Simulation summary

Bi4Ca4O8IBr3 [Cm]
functional: HSE06
remark: doubtful: it includes the strain energy of another functional's geometry
E_mix (ref. CaBiO2I and CaBiO2Br, both Cmcm): 2.657 meV per atom